Simulation summary

compound	space group	case	method	calculated band gap [eV]
In4V2O7	P-3m1	-	DFT-r2SCAN	0.5
CuSbCl4	C2/m	-	DFT (LDA)	0.6
CsLiTa2O6	R3m	-	PBE0@PBE	5.4
Ag3Cu3Sn2	Pmm2	+2% isotropic strain within the (001) plane	revTPSS	0.0